Computed values

When N on O's site in amorphous In-Ga-Zn oxide (In:Ga:Zn = 3:2:1) (charge 0, with N bonded to Zn at 1.98 Å, In at 2.10 Å, In at 2.15 Å) is calculated with r2SCAN (remark: a learned potential made the glass), the net charge on that N (Bader partitioning) is -1.06 e.
When a free-standing 0.6 nm diameter [100] nanowire of CuAl2 in I4/mcm (12 atoms per repeat, as Al8Cu4, 300 K, current along the wire) is calculated with r2SCAN (remark: not checked against measurements; partly reconstructed from the ideal cut), the ballistic conductance G_b with E_F shifted by -0.2 eV is 3.02 G₀, the ballistic conductance G_b with E_F shifted by -0.1 eV is 3.53 G₀, the ballistic conductance G_b with E_F shifted by +0.1 eV is 3.16 G₀ and the ballistic conductance G_b with E_F shifted by +0.2 eV is 3.89 G₀.
We ran PBEsol on Al in Fm-3m (under a constant hydrostatic pressure of 4 GPa, in shear on (111) along [11-2], other stresses relaxed, stress and strain counted from the hydrostatic state) (remark: past the first instability in r2SCAN) and found that its τ_true(γ = 17.5%) is 3.95 GPa, its τ_true(γ = 19.2%) is 4.02 GPa, its τ_true(γ = 21%) is 3.95 GPa and its τ_true(γ = 24.5%) is 3.52 GPa.
When the ligand transfer O* + CF4 → O-CF3* + F*, which hands F to a top Zn atom (originally bonded to 3 O) on bare (10-10) surface of wurtzite ZnO (cell area 1.34 nm²) is calculated with r2SCAN+rVV10, the F-Zn separation at the saddle point (bond formed in the reaction) is 1.95 Å, the C-O separation at the saddle point (bond formed in the reaction) is 2.07 Å, the r(C-F) at the TS, bond broken is 1.81 Å and the minimum possible magnitude of the TS imaginary frequency is 328 cm-1.
When Cr on Al's site in alpha-Al2O3 in R-3c is calculated with HSE06 (remark: a charge may not be stable; the carriers may be the host's own; this method missed its lab check), the max. stable charge state q is 2 e.
We ran ωB97X-D3(BJ) on gaseous Ti(SH)2 (name: bis(sulfanyl)titanium) and found that its distance from central Ti to ligand S is 2.319 Å and its ∠S–Ti–S is 139 °.
When the reaction SiCl3(NCO)⁺(g) → SiCl2(NCO)(g) + Cl⁺(g) is calculated with ωB97M-V//ωB97X-D3(BJ) (remark: not checked against measurements), the dissociation energy (T = 0 K) is 6.67 eV.
We ran PBEsol ΔSCF on r2SCAN+rVV10 geometries on a surface Ta atom (bonded to H and 5 N; 0.5 Å below the adsorbate-free surface's top heavy atom) beside reacted HCl (split into Cl (on Ta) and H (on Ta)) on clean, distorted cubic TaN(100) surface (θ = 0.65 nm⁻²) (remark: its lab check passed, but had no case like this; the thin slab distorts; the surface is metastable, as it has a lower form; the slab is probably too thin, so it may be 0.4 eV off; other products may be lower) and found that its Ta 4f7/2 binding energy shift relative to the substrate peak is -0.38 eV.
We ran rev-vdW-DF2//r2SCAN+rVV10 on pentakis(dimethylamido)tantalum adsorbed on a full inhibitor layer of acetylacetone (enol) (bound by Hacac → C5H7O2* + ½ H2; 2.5 per nm²), less one molecule per cell, on clean Ru(0001) (supercell area of 1.57 nm²) (remark: not checked against measurements) and found that its molecular E_ads, negative for exothermic adsorption is -0.93 eV.
When W3NiB3 in Cmcm (r2SCAN structure, axes a < b < c) is calculated with r2SCAN, the Sharvin conductance per unit area through the (111) plane is 0.493 ×10¹⁵ S/m².
When the aqueous cleavage of the Si-O bond of Si(OH)2-O in the ring Si(OH)2O(SiH2O)3 (a cluster model of SiO2) by H3PO4 (3 additional explicit H₂O, etchant at 1 mol L⁻¹, associative reaction path) is calculated with r2SCAN-D4/SMD//B3LYP-D4 (remark: this method missed its lab check; in ωB97M-V/SMD it lies below a neighboring minimum, so is no barrier from that side), the relative Gibbs energy of TS3 (Si-O scission, 25 °C, separated reactants = 0) is 62.7 kJ/mol.
We ran PBE0-D3(BJ)//ωB97X-D3(BJ) on the gas-phase dissociative electron attachment e⁻ + MoCl2(NCMe) → MoCl(NCMe) + Cl⁻ (NCMe: acetonitrile) (remark: not checked against measurements; a ground state's spin is unsure) and found that its thermodynamic threshold (T = 0 K) is 0.69 eV.